DFT results

- a-Al2O3 (7.2 OH/nm²), reaction O-H* + BCl3 → O-BCl2* + HCl, 1.11 nm² cell: optB88-vdW//r2SCAN+rVV10 (remark: r2SCAN+rVV10 missed its lab check on barriers; a lower path may exist; one patch of a glass that a learned potential made; other bonds change too; the saddle may be that of another motion; the slab has a lower form) apparent activation energy relative to the separated reactants -1.04 eV
- gaseous EtCHO, name: propanal: ωB97M-V without VV10//ωB97X-D3(BJ) μ_tot 2.76 D, average static electronic dipole polarizability 6.23 Å³
- hexagonal Ru (P63/mmc), unsupported 2.99-nm-thick nanosheet with (0001) faces, made, 14 atomic layers, with 7.9 N atoms/nm² adsorbed in an ordered layer on the top face, 300 K, current along [1-100]: r²SCAN (remark: not checked against measurements) G_ball/W (ΔE_F = -0.2 eV) 49.5 G₀/nm, G_ball/W (ΔE_F = -0.1 eV) 50.8 G₀/nm, G_ball/W (ΔE_F = +0.1 eV) 51.4 G₀/nm, G_ball/W (ΔE_F = +0.2 eV) 52.6 G₀/nm
- perovskite-phase SrHfO3 with 1 gallium and 1 niobium co-substituted for hafnium in every 8 formula units, lowest arrangement found, stress-free, space group P-1: r2SCAN+rVV10 (remark: not checked against measurements) Hf-site ECoN 6, maximum atomic displacement of Hf relative to its ideal position 0.00 Å, mean bond distance around Nb 1.989 Å, shortest Nb bond length 1.973 Å, Nb-site ECoN 6, maximum atomic displacement of Nb relative to its ideal position 0.00 Å
- N2 + holey h-BN system (one molecule on a free-standing single layer, six atoms of one ring removed, 6 rim atoms bearing one H apiece): HSE06-D3(BJ) on r2SCAN+rVV10 geometries (remark: r2SCAN+rVV10 missed its lab check on the few such cases measured) ΔE_ads in the physisorption well (negative when bound) -0.099 eV
- hydroxylated monoclinic ZrO2 (-111) surface with a bridging OH density of 4.5 nm⁻², reaction O-H* + Hf(MeCp)2Me(OMe) → O-Hf(MeCp)2Me* + MeOH (Hf(MeCp)2Me(OMe) = methoxo(methyl)bis(methylcyclopentadienyl)hafnium), 1.33 nm² cell: ωB97M-V//r2SCAN+rVV10 (remark: r2SCAN+rVV10 missed its lab check on barriers; a lower path may exist; includes a rearrangement of the surface) activation barrier from the adsorbed state 0.84 eV
- Σ13 (431)[-111] symmetric tilt grain boundary in fluorite NiSi2: RPBE (remark: not checked against measurements) ideal work of separation 1.29 J m⁻²
- amorphous WO3 with 4.1 OH/nm² (model of the native oxide on W), reaction O-[C3H9Si]* + MoCl5 → O-MoCl4* + [C3H9Si]Cl at a full inhibitor layer of (dimethylamino)trimethylsilane (bound by SiMe3(NMe2) + H* → SiC3H9* + C2H7N; 2.7 per nm²), 1.46 nm² cell, gas at 10 Pa: transition-state theory on rev-vdW-DF2//r2SCAN+rVV10 (remark: not checked against measurements; a surface atom is drawn up, over an unknown barrier; an unconfirmed saddle; one patch of a glass that a learned potential made; with estimated vibrations) log10 of the surface reaction rate constant relative to the adsorbed state, k in s⁻¹, T = 400 °C -5.3
- ZnTe (F-43m), Na on Zn's site, with the pure elements as reservoirs: HSE06 (remark: not checked against measurements) E_form (E_F at midgap) 0.19 eV, stable charge state q at midgap E_F -1 e, defect formation energy at the valence band maximum (q = 0) 1.11 eV, defect formation energy at the valence band maximum (q = -1) 1.35 eV
- bare TiN(100), O atom (bonded to C and Si, and to Ti of the surface) of intact adsorbed SiMe3(OMe), coverage 0.86 per nm²: r2SCAN ΔSCF on r2SCAN+rVV10 geometries (remark: not checked against measurements; the hole is probably overscreened in this small cell) core-level O 1s binding-energy shift (relative to O bonded to C and Si in gaseous SiMe3(OMe), after adding the adsorbate-free surface's work function) -0.74 eV, final-state (screening) part of the O 1s shift (relative to O bonded to C and Si in gaseous SiMe3(OMe), after adding the adsorbate-free surface's work function) -2.13 eV
- intermediate of the gas-phase ligand exchange TaCl5 + Al(N(CH3)2)3 → Ta(N(CH3)2)Cl4 + Al(N(CH3)2)2Cl, singlet, with both the old and the new bonds: ωB97M-V//ωB97X-D3(BJ) (remark: not checked against measurements) enthalpy at 298 K with respect to the infinitely separated reactants -154.5 kJ/mol
- cubic Dy2O3, Ca(Dy) defect, on the 8a site with 6 O neighbours at a mean 2.28 Å: r2SCAN with HSE06 band edges (remark: a further charge may be stable; this method missed its lab check) highest stable charge state 0.00 e, lowest value of q among the stable charge states -1 e